| Formula | Symmetry | System | Functional | Remark | Migration energy E_m at ΔV/V_0 = -1.5% (hydrostatic) [eV] | Migration energy E_m at ΔV/V_0 = +1.5% (hydrostatic) [eV] | Migration energy at -2% biaxial strain in the (001) plane [eV] | Migration energy at +2% biaxial strain in the (001) plane [eV] | E_m under [100] uniaxial stress at -1% strain [eV] | E_m under [100] uniaxial stress at +1% strain [eV] |
|---|---|---|---|---|---|---|---|---|---|---|
| HfO2 | Pca21 | B migration by the interstitial mechanism, path: the lowest for long-range travel along one line, charge +3 | r2SCAN | a rival form or path lies close; not checked against measurements | 0.725 | 0.767 | 0.745 | 0.737 | 0.745 | 0.744 |